* Ag2MgTeSe4 (Imma), Imma ordered phase, 46% dissimilar pairs: HSE06 (remark: doubtful: it includes the strain energy of another functional's geometry) ΔE_f -0.36 eV/atom
* SnWTe4 (Cm): r2SCAN+rVV10 ΔE_f 0.07 eV/atom
* Co5Ti3 (Cmmm): LDA (remark: doubtful: it includes the strain energy of another functional's geometry) ΔE_f -0.44 eV/atom
* IrCo5Pt2 (Amm2): r2SCAN+rVV10 (remark: doubtful: it includes the strain energy of another functional's geometry) ΔE_f -0.09 eV/atom
* LaP2 (Fm-3m): r2SCAN-L ΔE_f -0.40 eV/atom
* InAu2Gd2 (P4/mbm): PBEsol ΔE_f -0.83 eV/atom
* InLi2BS4 (I-4): PET-OMAD-S (machine-learned potential) ΔE_f -0.87 eV/atom
* GeC (P-4m2): r2SCAN ΔE_f 1.02 eV/atom
* ZnNi3V2 (P4/mmm): PET-OMat-S (machine-learned potential) ΔE_f -0.21 eV/atom
* ordered LuTe0.5S0.5 (P63/mmc): SCAN+rVV10 ΔE_f -1.71 eV/atom
* SnAl7Cu4Ni2 (Pm): r2SCAN ΔE_f -0.23 eV/atom
* SnS2 (Fd-3m): PBEsol ΔE_f -0.57 eV/atom [lab value: SnS2 (hexagonal, P-3m1): formation enthalpy -153.6 kJ/mol (298.15 K)]